Computed values

NaLi2LaP2 in P-3m1
functional: r2SCAN meta-GGA
remark: without LO-TO splitting
highest zone-center phonon frequency: 394 cm-1